Calculated properties

[DFT (PBEsol)] tetragonal ZnIn2SnSb4 (#121): cell volume per atom = 32.8 Å^3/atom
[SG4] LaRh2Zn3 (P6/mmm): electronic DOS in a window of about ±0.4 eV centered on the Fermi energy = 0.574 states/eV per atom
[r2SCANh] rhombohedral BiTlSe3 (#160): computed E_gap = 0.78 eV
[vdW-DF-cx] cubic LiVCoAl (#216), -2.4% biaxial strain in the (001) plane: strain energy E_s = 11.95 meV/atom, mean biaxial stress (tension positive) = -6.815 GPa
[DFT (r2SCAN)] orthorhombic Nb3Cr (#71): crystal density = 8.366 g cm⁻³, average distance from each atom to its closest neighbor = 2.690 Å, lattice parameter along the a axis = 3.180 Å, lattice parameter b = 4.557 Å, c = 9.059 Å, average Nb-site bond length (14 nearest neighbors) = 2.961 Å
[DFT (r2SCAN)] tetragonal TiVW6 (#123): cell volume per atom = 15.5 Å^3/atom
[SevenNet-l3i5 (machine-learned potential)] CaLiZrIn (F-43m): VRH shear modulus G = 18.28 GPa, VRH-averaged elastic modulus E = 48.40 GPa, single-crystal elastic constant C11 = 56.58 GPa, single-crystal elastic constant C12 = 40.52 GPa, single-crystal elastic constant C44 = 31.38 GPa, Voigt-Reuss-Hill Poisson ratio ν_VRH = 0.324
[DFT (PBEsol)] tetragonal Na2CdGeS4 (#82): lowest zone-center optical phonon frequency (negative if imaginary) = 65.49 cm⁻¹, mean electronic dielectric constant ε_∞ = 4.620, zero-frequency electronic refractive index (directional average) = 2.150, extraordinary minus ordinary refractive index = 0.022